crystal & symmetry & system & method & remark & computed band gap [eV] \\
\hline
trigonal AlIn$_2$P$_2$As & P3m1 & - & HSE03 & - & 1.25 \\
orthorhombic ScLiSTe & Pmm2 & -3% biaxial strain in the (001) plane & r2SCAN0 & doubtful: the step to a band edge, which was taken from another method's bands, may not hold here & 1.51 \\
AgInAsCl & I212121 & -1% biaxial strain in the (001) plane & PW91 & doubtful: the gap is so narrow that the bands may be crossed or inverted & 0.08 \\
Pb3Zr2TiO9 & Pm & -1% biaxial strain in the (001) plane & PBE & - & 2.49 \\